DFT-PBE run on Al5Rb2Cs2F19 (space group #123), compare: mixture finished: electronic band gap at the PBE level = 5.53 eV
DFT-PBE run on SnNiTh (space group #216), compare: elements finished: electronic band gap at the PBE level = 0.28 eV
DFT-PBE run on MnCsTe2 (space group #119), compare: mixture finished: electronic band gap at the PBE level = 0.00 eV
DFT-PBE run on Zn3RuY2 (space group #166), compare: mixture finished: electronic band gap at the PBE level = 0.00 eV
DFT-PBE run on TiWC2 (space group P63/mmc), compare: mixture finished: electronic band gap at the PBE level = 0.00 eV
DFT-PBE run on ReTaGe (space group #46), compare: mixture finished: electronic band gap at the PBE level = 0.00 eV